## GaSe multilayer of 4 layers with stacking sequence AbbA, CaaC, AbbA, BccB, stacking written from the bottom layer up, anion sites capitalized
rev-vdW-DF2 results
remark: not checked against measurements; sensitive to the choice of valence shells
spacing between the facing atomic planes of layers 1 and 2 (from the bottom): 3.213 Å
spacing between the facing atomic planes of layers 2 and 3 (from the bottom): 3.210 Å
spacing between the facing atomic planes of layers 3 and 4 (from the bottom): 3.212 Å

## bare AlN(10-10), band of the symmetric N-C stretch of CH3 bonded to N (the lower in wavenumber of 2 such; one mode per cell) at the reacting site after the step Hf(NMe2)4 → Hf(NMe2)3* + NMe2*, 0.9 nm² cell
r2SCAN+rVV10 results
remark: not checked against measurements; the product may have lower forms
infrared intensity (per cell, field normal to the surface): 2.6 km/mol

## clean Cu(100), Cl atom (in Cl2HSi; bonded to Si, and to Cu of the surface) of reacted SiHCl3 (split into Cl2HSi (on Cu) and Cl (on Cu)), surface coverage 0.99 nm⁻²
RPBE ΔSCF on r2SCAN+rVV10 geometries results
remark: its lab check passed, but had no case like this; other products may be lower
core-level Cl 2p3/2 binding energy (from the Fermi level, calibrated to one measured line): 198.97 eV

## amorphous HfO2 on amorphous In2O3, O vacancy with added N (charge -1; at the interface; nearest its centre are N at 0.0 Å, Hf at 2.1 Å and Hf at 2.1 Å) in a stack
PBEsol on HSE06 geometries results
remark: atoms' shifts narrowly missed their lab check; one small model of the interface
initial-state O 1s binding-energy shift caused by the defect (one atom 2.9 Å from the defect's centre, the lower in value of 2 sorts there): -0.24 eV
initial-state O 1s binding-energy shift caused by the defect (one atom 2.9 Å from the defect's centre, the higher in value of 2 sorts there): -0.16 eV
initial-state O 1s binding-energy shift caused by the defect (one atom 3.0 Å from the defect's centre): -0.22 eV
initial-state O 1s binding-energy shift caused by the defect (one atom 3.1 Å from the defect's centre): -0.20 eV
initial-state O 1s binding-energy shift caused by the defect (mean over 2 atoms 3.2 Å from the defect's centre): -0.14 eV
initial-state O 1s binding-energy shift caused by the defect (one atom 3.3 Å from the defect's centre, the lower in value of 2 sorts there): -0.25 eV